crystal, system, functional, remark, result
an N vacancy with added H near the interface of Si3N4 on Si(001), 2.1 Å into the amorphous Si3N4 from interface 1, HSE06, one site in one model; the passivant doesn't stay bonded at the defect; the defect moves or rebonds away from this site, "net spin polarization N↑ − N↓ in charge state +2 0.00 Bohr magnetons; shortest interatomic distance from the H atom to a bonded neighbour, N, charge state +2 1.025 Å; intrinsic atomic orbital (IAO) partial charge of H in charge state +2 0.35 e"
an O vacancy with added H and Cl near the interface of Si4O5N2 on Si(001), 0.3 Å into the amorphous Si4O5N2 from interface 1, HSE06, one site in one model, "net spin polarization N↑ − N↓ in charge state +1 1 Bohr magnetons; largest local magnetic moment by Hirshfeld analysis, on Si, charge state +1 0.56 Bohr magnetons"
Ge_i near the HfO2/SiO2/Si0.75Ge0.25(001) interface (Si0.75Ge0.25 strained to Si), "0.9 Å into the Si0.75Ge0.25 from interface 4, the lower (001) face of Si0.75Ge0.25 against SiO2, bonded to 3 O at charge +2, bonded to 2 Si at charge -1", HSE06, one site in one model, "net spin polarization N↑ − N↓ in charge state +1 1 Bohr magnetons; shortest interatomic distance from the Ge atom to a bonded neighbour, Si, charge state +1 2.298 Å; intrinsic atomic orbital (IAO) partial charge of Ge in charge state +1 -0.14 e; largest local magnetic moment by Hirshfeld analysis, on Ge, charge state +1 0.46 Bohr magnetons"
added magnesium atom in amorphous SiOₓ at x = 1.75, "charge state q = 0, arithmetic mean over cells", r²SCAN, the glass is a bond-switching model, total magnetic moment at the transition state of migration 0.0 Bohr magnetons; nearest-neighbour distance of Mg at the migration saddle point 2.19 Å; strain energy of the glass at the transition state of migration 2.94 eV
Si vacancy near the interface of a HfO2/SiO2 stack on Si(001), "Si region, 1.7 Å from its upper (001) boundary with SiO2 (interface no. 1), 4 Si in the site's first coordination shell", HSE06, one site in one model, "net spin polarization N↑ − N↓ in charge state -1 1 Bohr magnetons; d_min(Si–Si) across the vacancy, q = -1 3.28 Å; largest local magnetic moment by Hirshfeld analysis, on Si, charge state -1 0.25 Bohr magnetons"
Ga_As substitutional defect near the Al2O3/In0.5Ga0.5As(001) interface (cation-terminated In0.5Ga0.5As face), "site 2.6 Å inside In0.5Ga0.5As from interface 1, where the upper (001) face of In0.5Ga0.5As, terminated by cations, meets Al2O3, with 2 Ga and 2 In nearest neighbours", HSE06, one site in one model, "net spin polarization N↑ − N↓ in charge state 0 0.00 Bohr magnetons; shortest bond length of the Ga atom, to Ga, charge state 0 2.395 Å; intrinsic atomic orbital (IAO) partial charge of Ga in charge state 0 -0.11 e"
O vacancy with added NH near the interface of amorphous Al2O3 on amorphous In3GaZn2O8, 0.4 Å into the a-In3GaZn2O8 from interface 1, HSE06, one site in one model; the passivant doesn't stay bonded at the defect; its depth differs with its charge, "net spin polarization N↑ − N↓ in charge state +4 2 Bohr magnetons; largest local magnetic moment by Hirshfeld analysis, on N, charge state +4 1.19 Bohr magnetons"
an O vacancy with added F near the interface of monoclinic HfO2(001) on amorphous SiO2, 1.5 Å into the monoclinic HfO2 from interface 1, HSE06, one site in one model, "net spin polarization N↑ − N↓ in charge state +1 0.00 Bohr magnetons; shortest interatomic distance from the F atom to a bonded neighbour, Hf, charge state +1 2.109 Å; intrinsic atomic orbital (IAO) partial charge of F in charge state +1 -0.50 e"